{"formula": "amorphous hydrogenated silicon carbonitride (a-SiCN:H) containing 39 at.% hydrogen (Si36N22C28H54 model)", "case": "reaction Si-H + HBr → Si-Br + H2 of one molecule with one Si-H bond, at one 1.49 Å bond picked as typical, with the attacked Si bonded to 2 H and 2 C, and the leaving H to 1 Si", "xc": "transition-state theory on r2SCAN+rVV10", "remark": "not checked against measurements; the glass is a bond-switching model; no tunnelling or back reaction", "log10 of the prefactor in s⁻¹ (including the zero-point term, 25 °C)": 12.6, "log10 of the rate constant in s⁻¹ (once the molecule is beside the bond, 400 °C)": 2.3, "log10 of the rate per bond in s⁻¹ (in equilibrium with the gas at 1 bar, 400 °C)": -1.9, "log10 of the prefactor in s⁻¹ (including the zero-point term, 400 °C)": 12.5, "log10 of the rate constant in s⁻¹ (once the molecule is beside the bond, 900 °C)": 6.7, "log10 of the rate per bond in s⁻¹ (in equilibrium with the gas at 1 bar, 900 °C)": 1.6}
{"formula": "organosilicate glass (SiCOH) with CH2 as a quarter of its bridges (modelled as Si32C16O48H32)", "case": "reaction Si-O + H2O → Si-OH + H-O of one molecule with one Si-O bond, at one 1.63 Å bond picked as typical, with the attacked Si bonded to 4 O, and the leaving O to 2 Si at an angle of 144° to the bond", "xc": "transition-state theory on r2SCAN+rVV10", "remark": "not checked against measurements; the glass is a bond-switching model; rough, as the saddle's unstable mode wasn't resolved; no tunnelling or back reaction", "log10 of the prefactor in s⁻¹ (including the zero-point term, 25 °C)": 10.8, "log10 of the rate constant in s⁻¹ (once the molecule is beside the bond, 400 °C)": -3.6, "log10 of the rate per bond in s⁻¹ (in equilibrium with the gas at 1 bar, 400 °C)": -6.8, "log10 of the prefactor in s⁻¹ (including the zero-point term, 400 °C)": 10.5, "log10 of the rate constant in s⁻¹ (once the molecule is beside the bond, 900 °C)": 2.3, "log10 of the rate per bond in s⁻¹ (in equilibrium with the gas at 1 bar, 900 °C)": -1.9}
{"formula": "a-SiC:H with 42 at.% H (modeled as Si40C44H60)", "case": "reaction Si-Si + H2O → Si-OH + H-Si of one molecule with one Si-Si bond, at one 2.41 Å bond picked as typical, with the attacked Si bonded to 3 C and 1 Si, and the leaving Si to 3 C and 1 Si at angles of 100°, 104° and 118° to the bond", "xc": "transition-state theory on r2SCAN+rVV10", "remark": "not checked against measurements; the glass is a bond-switching model; the highest of 2 saddles; no tunnelling or back reaction", "log10 of the prefactor in s⁻¹ (including the zero-point term, 900 °C)": 12.0}
{"formula": "organosilicate glass (SiCOH) with CH3/Si = 2/3 (Si27C18O45H54 model)", "case": "reaction Si-CH3 + HBr → Si-Br + CH4 of one molecule with one Si-CH3 bond, at one 1.83 Å bond picked as typical, with the attacked Si bonded to 3 O and 1 C, and the leaving C to 3 H and 1 Si at angles of 109°, 110° and 113° to the bond", "xc": "transition-state theory on r2SCAN+rVV10", "remark": "not checked against measurements; the glass is a bond-switching model; other bonds change too; no tunnelling or back reaction", "log10 of the prefactor in s⁻¹ (including the zero-point term, 900 °C)": 12.0}
{"formula": "hydrogenated amorphous silicon nitride (SiN:H) with 20% H (modelled as Si44N62H26)", "case": "reaction Si-H + HF → Si-F + H2 of one molecule with one Si-H bond, at one 1.47 Å bond picked as typical, with the attacked Si bonded to H at 1.47, N at 1.72, N at 1.75 and N at 1.85 Å, and the leaving H to 1 Si", "xc": "transition-state theory on r2SCAN+rVV10", "remark": "not checked against measurements; the glass is a bond-switching model; other bonds change too; no tunnelling or back reaction", "log10 of the prefactor in s⁻¹ (including the zero-point term, 900 °C)": 13.6}
{"formula": "Si28B6P4O75 model of BPSG with three B and two P for every 14 Si", "case": "reaction P=O + H2O → P(OH)-OH of one molecule with one P=O bond, at one 1.46 Å bond picked for a low transition state, with the attacked P bonded to 4 O, and the double bond's O to 1 P", "xc": "transition-state theory on r2SCAN+rVV10", "remark": "not checked against measurements; the glass is a bond-switching model; other bonds change too; a higher saddle may lie on the way; no tunnelling or back reaction", "log10 of the prefactor in s⁻¹ (including the zero-point term, 900 °C)": 12.6}
{"formula": "PSG with a 1:8 P:Si atomic ratio (modeled as Si32P4O74)", "case": "reaction Si-O + H2O → Si-OH + H-O of one molecule with one Si-O bond, at one 1.62 Å bond picked as typical, with the attacked Si bonded to 4 O, and the leaving O to 2 Si at an angle of 148° to the bond", "xc": "transition-state theory on r2SCAN+rVV10", "remark": "not checked against measurements; the glass is a bond-switching model; no tunnelling or back reaction", "log10 of the prefactor in s⁻¹ (including the zero-point term, 25 °C)": 13.7, "log10 of the rate constant in s⁻¹ (once the molecule is beside the bond, 400 °C)": 0.0, "log10 of the rate per bond in s⁻¹ (in equilibrium with the gas at 1 bar, 400 °C)": -6.1, "log10 of the prefactor in s⁻¹ (including the zero-point term, 400 °C)": 12.8, "log10 of the rate constant in s⁻¹ (once the molecule is beside the bond, 900 °C)": 5.1, "log10 of the rate per bond in s⁻¹ (in equilibrium with the gas at 1 bar, 900 °C)": -1.3}